First-principles data

inverse Heusler Fe₂CoSi (F4̄3m), +1% biaxial strain in the (001) plane
functional: DFT (PBEsol)
DOS near E_F (about ±0.2 eV): 0.414 states/eV per atom
avg. Fermi velocity v_F: 4.038 10⁵ m/s
electron spin polarization in an energy window around E_F: 42.45 %
maximum spin magnetic moment on a single atom: 2.588 μ_B
E_MAE (easy axis > 0): -0.007 meV per atom
magnetocrystalline anisotropy energy per unit volume (positive values favor an easy axis): -0.099 MJ/m³

GeSi₂O₆ (C222), +1.6% biaxial strain in the (001) plane
functional: PET-OMAD-S (machine-learned potential)
V/N: 14.8 Å³ per atom